[r²SCAN] WRu3 (space group P-6m2): density = 14.32 g/cm³, energy above competing phases = 131 meV/atom, cohesive energy = 6.63 eV/atom, states at Fermi level = 0.98 per eV per atom
[GGA-PBEsol] BaLaMgSbO6 (space group Pc): magnetic moment = 0.00 μB per atom
[r2SCAN+rVV10] Sc2CrZrGe4Se12 (space group C2), (110) surface (remark: perhaps lowered by a distortion): surface energy = 0.34 J/m²
[r²SCAN] BaZr2Ir4Al2 (space group P4/nmm), (001) surface: surface energy = 0.20 J/m²
[r²SCAN] SrH2Te2O8 (space group C2/c): volume = 13.6 Å³ per atom
[r²SCAN] Ti5Ge4 (space group Pnma), (021) surface plane: surface energy = 1.85 J/m²
[r²SCAN] MgRe2N4 (space group Pnnm), (100) surface plane: ionization energy = 2.30 eV
[HSE] ZnBe2S3 (space group Cc): calculated band gap = 4.10 eV
[r²SCAN] RbNaPbTiO4 (space group R3): volume = 18.8 Å³ per atom
[HSE] Ga3AlTa2Sb2O16 (space group P2): calculated least direct gap = 4.38 eV, calculated band gap with spin-orbit coupling = 4.39 eV
[HSE] CsLa2AgTe4 (space group Cmcm): calculated least direct gap = 1.69 eV, calculated band gap with spin-orbit coupling = 1.33 eV
[r²SCAN] Sr16Bi7PdPtSc7O48 (space group P1): magnetic moment = 0.00 μB per atom
[r²SCAN] Al35VN36 (space group P3m1), (10-10) surface plane: surface energy = 2.32 J/m²
[r²SCAN] BaAl3 (space group Cmcm): magnetic moment = 0.00 μB per atom
[r²SCAN] Mo3CP (space group Cmcm), (130) surface: surface energy = 1.07 J/m²
[HSE] Sr3WO6 (space group P21/c): volume = 14.7 Å³ per atom
[r2SCAN+D4] Nb2TeSe3I4 (space group P1): magnetic moment = 0.00 μB per atom
[r²SCAN] NiAs-type MoN, (10-11) surface plane: surface energy = 2.27 J/m²
[r²SCAN] Co18Au20Ge3 (space group P3): density = 14.55 g/cm³, energy above competing phases = 64 meV/atom, cohesive energy = 3.98 eV/atom, states at Fermi level = 0.53 per eV per atom
[HSEsol] ZrS2 (space group Pnnm): calculated band gap = 1.14 eV; vs experiment: ZrS2 (P-3m1): band gap 1.68 eV (n-type)
[r²SCAN] HfZrO4 (space group P-1): formation energy = -3.77 eV per atom
[r2SCAN+U+rVV10] CuV2O6 (space group Pbam): shear modulus = 27 GPa, Young's modulus = 68 GPa
[r²SCAN] MgP2O6 (space group C2/c): magnetic moment = 0.00 μB per atom
[r²SCAN] A15 Zr3Au (space group Pm-3n), (100) surface: surface energy = 1.87 J/m²
[r2SCAN+rVV10] CsCuSnS3 (space group P-4m2): calculated least direct gap = 0.31 eV
[r²SCAN] L21 Au2MnAl: formation energy = -0.37 eV per atom
[HSE] Ba3CaBe4(CN2)2N4 (space group P4/nbm): calculated band gap = 3.11 eV
[r²SCAN] Hf6Mn7Cd8 (space group P-1): density = 9.93 g/cm³, energy above competing phases = 78 meV/atom, cohesive energy = 3.34 eV/atom, states at Fermi level = 0.54 per eV per atom
[r2SCAN+rVV10, against HSE06's band edges] CsCdInS3 (space group C2/c), Na_Cd center: defect's donor level, below the conduction-band bottom = 2.13 eV, dopant acceptor level above the valence-band top = 0.87 eV, defect's deepest level, from the nearer band edge = 0.87 eV
[r²SCAN] ZrIn (space group Cmcm): volume = 22.6 Å³ per atom
[r²SCAN] RuIr3O8 (space group Immm), (211) surface plane: work function = 5.32 eV
[r2SCAN+rVV10] SrLa2Y5NiBi6S2 (space group P63mc): shear modulus = 38 GPa, Young's modulus = 95 GPa